Crystal  Case  Method  Remark  ICOHP(F-Si), mean for added F bonded to 1 Si [eV]  avg. F-Si bond order from ICOBI, added F on 1 Si
restructured clean β-Si3N4(0001) after N-to-F exchange of 2.0 N nm⁻² at 3 F per N removed  1.50 nm² slab cell  r2SCAN+rVV10  a rebuilt layer, which a real surface needn't reach; from a provisional projection  -9.04  0.69
Si0.5Ge0.5(100), with OH on each dimer's Si and H on its Ge, on alternate sides of the row, after replacing 3.3 OH per nm² by F  1.23 nm² slab cell  r2SCAN+rVV10  from a provisional projection; one random arrangement of the alloy  -8.07  0.66